According to PBE, As1 B4 N1 Sb2 [No. 160] (remark: doubtful: it includes the strain energy of another functional's geometry) has a ΔEf of 0.59 eV/atom. At the SevenNet-l3i5 (machine-learned potential) level, ordered LiTa₀.₅Nb₀.₅S₃ [No. 148] shows a mean atomic volume of 19.1 Å3/atom. According to r2SCAN+SOC, bismuth antimonate [No. 65] (+1.6% biaxial strain parallel to (001), zero out-of-plane strain) (remark: doubtful) has an electron effective mass m* of 0.36 m_e. According to r²SCAN, epsilon-dititanium nitride ((001) biaxial strain, ε = -2.4%) has an εzz (z normal to the (001) plane) of 1.262 %. According to HSE06@PBE, Pb4NF4Cl [Cm] (on the lattice of Sn4NF4Cl) has a computed band-gap energy of 2.63 eV. At the MACE-MPA-0 (machine-learned potential) level, ordered Sn₀.₅Ge₀.₅O₂ [No. 65] (shear strain of +3.6% between the [001] and [010] directions) (remark: without LO-TO splitting) shows a top zone-centre optical mode of 734 cm-1. According to PBEsol, As1 Li2 Na1 [No. 225] has a lowest Γ-point phonon frequency excluding acoustic modes (imaginary reported as negative) of 164.1 cm-1. At the r²SCAN level, As1 P1 Re1 V1 [No. 156] (pressure: 1.5 GPa) shows a mean atomic volume of 14.3 Å3/atom.